Q: What does r²SCAN+SOC give for monoclinic LaAgSn2Se4 (space group P2/m, no. 10)?
A: The r2SCAN gap with the coupling is 0.80 eV.

Q: What does r²SCAN+SOC give for monoclinic C12H12O6P2 (space group P2_1/c, no. 14)?
A: The r2SCAN gap with the coupling is 3.20 eV.

Task: estimate the r²SCAN+SOC result for monoclinic Cs2SnSeS2 (space group C2/m, no. 12).
Answer: r2SCAN gap with the coupling 2.52 eV

Q: What does r²SCAN+SOC give for monoclinic Cs2YbP2O7 (space group Cm, no. 8)?
A: The r2SCAN gap with the coupling is 0.00 eV.

Q: What does r²SCAN+SOC give for orthorhombic AgCoPtO4 (space group Imma, no. 74)?
A: The r2SCAN gap with the coupling is 1.20 eV.

Q: What does r²SCAN+SOC give for TlCuHfS3 (space group Cmcm)?
A: The r2SCAN gap with the coupling is 1.05 eV.

Task: estimate the r²SCAN+SOC result for monoclinic PSe (space group C2/m, no. 12).
Answer: r2SCAN gap with the coupling 0.87 eV

Task: estimate the r²SCAN+SOC result for orthorhombic La2UN4 (space group Pbam, no. 55).
Answer: r2SCAN gap with the coupling 1.18 eV

Q: What does r²SCAN+SOC give for orthorhombic NaB12CP (space group Ima2, no. 46)?
A: The r2SCAN gap with the coupling is 2.78 eV.

Q: What does r²SCAN+SOC give for rhombohedral K8I3BrCl4 (space group R-3m, no. 166)?
A: The r2SCAN gap with the coupling is 4.29 eV.

Q: What does r²SCAN+SOC give for GeNTe (space group C2/m)?
A: The r2SCAN gap with the coupling is 0.40 eV.

Q: What does r²SCAN+SOC give for BaTiF6 (space group Fm-3m)?
A: The r2SCAN gap with the coupling is 5.52 eV.

Task: estimate the r²SCAN+SOC result for rhombohedral Y2CS (space group R3m, no. 160).
Answer: r2SCAN gap with the coupling 0.66 eV

Q: What does r²SCAN+SOC give for trigonal CsPbScCl6 (space group P312, no. 149)?
A: The r2SCAN gap with the coupling is 3.81 eV.

Q: What does r²SCAN+SOC give for triclinic C5H9NO6P2S (space group P-1, no. 2)?
A: The r2SCAN gap with the coupling is 3.98 eV.

Task: estimate the r²SCAN+SOC result for triclinic C16H16O14U (space group P-1, no. 2).
Answer: r2SCAN gap with the coupling 1.50 eV

Task: estimate the r²SCAN+SOC result for tetragonal SrY2PtO5 (space group P4/mbm, no. 127).
Answer: r2SCAN gap with the coupling 3.07 eV

Q: What does r²SCAN+SOC give for triclinic C14H9Cl2N3O3S (space group P-1, no. 2)?
A: The r2SCAN gap with the coupling is 1.67 eV.

Q: What does r²SCAN+SOC give for Ba2AlSbTe5 (space group Cmc21)?
A: The r2SCAN gap with the coupling is 1.15 eV.

Q: What does r²SCAN+SOC give for tetragonal CsK2Cd2Cl7 (space group I4/mmm, no. 139)?
A: The r2SCAN gap with the coupling is 3.24 eV.

Task: estimate the r²SCAN+SOC result for monoclinic MgZn2TeO6 (space group C2/c, no. 15).
Answer: r2SCAN gap with the coupling 2.65 eV

Task: estimate the r²SCAN+SOC result for monoclinic SrMoON2 (space group P2_1/c, no. 14).
Answer: r2SCAN gap with the coupling 0.83 eV

Task: estimate the r²SCAN+SOC result for K2Zr(BO3)2 (space group R-3m).
Answer: r2SCAN gap with the coupling 4.14 eV

Q: What does r²SCAN+SOC give for Bi2ScInO6 (space group R3)?
A: The r2SCAN gap with the coupling is 3.03 eV.